{"compound": "trigonal LaF", "space_group": "P-3m1", "system": "nonmagnetic calculation", "method": "r²SCAN", "mean atomic volume [Å³ per atom]": 23.1}
{"compound": "orthorhombic La2MoO5", "space_group": "Pnma", "method": "r²SCAN", "maximum local moment m_max [Bohr magnetons]": 0.87, "magnetization [T]": 0.00, "energy by which FM order is favored over the best competing order [meV per magnetic atom]": -13}